DFT results

Task: estimate the GGA-PBEsol result for a neutral La interstitial in La4Rh3 (I-43d) (28-atom cell) (remark: doubtful: the average over energy may be far from the value at the Fermi level itself, and can even change the other way).
Answer: density of states within about 0.4 eV of the Fermi level 0.747 states/eV per atom

Q: What does rVV10 give for lead replacing hafnium (Pb_Hf) in 1T-HfTe2 (P-3m1, #164) (1 in every 9 substituted)?
A: The density of states within about 0.4 eV of the Fermi level is 0.350 states/eV per atom.

Task: estimate the HSE result for Ge substituting for Sb in La3Co3Sb (P63/m) (1 in 4) (remark: doubtful: the cells may be in different spin or electronic states, so their differences needn't come from the stated change).
Answer: density of states within about 0.4 eV of the Fermi level 0.553 states/eV per atom, spin polarisation near the Fermi level -9.22 %, net spin moment of the cell 15.46 μB and largest spin moment on one atom 2.098 μB

Q: What does BEEF-vdW give for Pd2Te2SeS (P21)?
A: The density of states within about 0.4 eV of the Fermi level is 0.426 states/eV per atom.

Q: What does r²SCAN give for Ti substituting for Mo in MoN (P3m1) (1 in 18)?
A: The density of states within about 0.4 eV of the Fermi level is 0.516 states/eV per atom.

Q: What does r²SCAN give for tungsten replacing molybdenum (W_Mo) in MoAl12 (Im-3, #204) (1 in every 4 substituted) (remark: doubtful)?
A: The density of states within about 0.4 eV of the Fermi level is 0.299 states/eV per atom.

Q: What does r²SCAN give for a neutral interstitial carbon atom (C_i) in RhCu7 (Fm-3m, #225) (32-atom simulation cell)?
A: The density of states within about 0.4 eV of the Fermi level is 0.358 states/eV per atom.

Task: estimate the HSE result for iodine replacing selenium (I_Se) in ZrGaSe (P4/nmm, #129) (1 in every 8 substituted).
Answer: density of states within about 0.4 eV of the Fermi level 0.292 states/eV per atom

Task: estimate the r2SCAN+SOC result for a neutral N-on-P antisite in In2Al2N3P (Pm) (32-atom cell).
Answer: density of states within about 0.4 eV of the Fermi level 0.049 states/eV per atom

Task: estimate the GGA-PBEsol result for Mn substituting for Co (site 1 of 2) in FeCo3Ni12 (P4/mmm) (16.7% Mn).
Answer: density of states within about 0.4 eV of the Fermi level 1.218 states/eV per atom, spin polarisation near the Fermi level -65.12 %, net spin moment of the cell 32.87 μB and largest spin moment on one atom 3.141 μB

Q: What does HSE give for nickel replacing vanadium (Ni_V) (7-fold site) in V5S4 (I4/m, #87) (1 in every 15 substituted)?
A: The density of states within about 0.4 eV of the Fermi level is 0.349 states/eV per atom.

Q: What does vdW-DF2 give for L12 Pt3Sn (Pm-3m)?
A: The density of states within about 0.4 eV of the Fermi level is 0.404 states/eV per atom.

Task: estimate the GGA-PBEsol result for tellurium replacing arsenic (Te_As) (6-fold site) in WAs2 (C2/m, #12) (1 in every 24 substituted).
Answer: density of states within about 0.4 eV of the Fermi level 0.418 states/eV per atom

Task: estimate the BEEF-vdW result for Mg2FePd9 (P4/mmm, #123).
Answer: density of states within about 0.4 eV of the Fermi level 0.878 states/eV per atom, spin polarisation near the Fermi level -18.65 % and largest spin moment on one atom 3.191 μB

Task: estimate the GGA-PBEsol result for manganese replacing magnesium (Mn_Mg) in MgV2O4 (I4_1/amd, #141) (1 in every 4 substituted) (remark: not the ground state).
Answer: density of states within about 0.4 eV of the Fermi level 0.673 states/eV per atom, spin polarisation near the Fermi level 70.55 %, net spin moment of the cell 19.77 μB and largest spin moment on one atom 3.938 μB

Task: estimate the vdW-DF2 result for mercury replacing aluminum (Hg_Al) (next to 2 Al and 6 Cu) in Ca2Cu7Al3 (P2/m, #10) (1 in every 6 substituted).
Answer: density of states within about 0.4 eV of the Fermi level 0.437 states/eV per atom

Task: estimate the GGA-PBEsol result for a neutral titanium-on-gallium antisite defect (Ti_Ga) in Ti3Ga (Pm-3n, #223) (32-atom simulation cell).
Answer: density of states within about 0.4 eV of the Fermi level 1.266 states/eV per atom

Task: estimate the SOGGA result for S substituting for C in Mo2PtC (P-3m1) (1 in 9).
Answer: density of states within about 0.4 eV of the Fermi level 0.752 states/eV per atom

Task: estimate the MS-PBEl result for a neutral B interstitial in Hf3Zr3In (P63/m) (28-atom cell).
Answer: density of states within about 0.4 eV of the Fermi level 0.939 states/eV per atom

Q: What does GGA-PBEsol give for a neutral missing nickel atom (v_Ni) (14-fold site) in SrNi6P2 (P4/mmm, #123) (36-atom simulation cell)?
A: The density of states within about 0.4 eV of the Fermi level is 1.090 states/eV per atom and the largest spin moment on one atom is 0.000 μB.

Q: What does HSE06+D3(BJ) give for Nb5Se2 (I4/mmm, #139)?
A: The density of states within about 0.4 eV of the Fermi level is 0.466 states/eV per atom.

Q: What does r2SCAN-L give for Pb substituting for V in MnV2O4 (I41/amd) (1 in 8) (remark: not the ground state; doubtful: the cells may differ in a second way, such as a distortion that only some of them made, so their differences needn't come from the stated change)?
A: The density of states within about 0.4 eV of the Fermi level is 0.436 states/eV per atom.

Task: estimate the r2SCAN+D3(BJ)-ATM result for ScHfZr6 (Amm2, #38).
Answer: density of states within about 0.4 eV of the Fermi level 0.858 states/eV per atom

Q: What does BEEF-vdW give for Hf substituting for Ta in TaW5Mo3 (P-1) (1 in 4)?
A: The density of states within about 0.4 eV of the Fermi level is 0.454 states/eV per atom.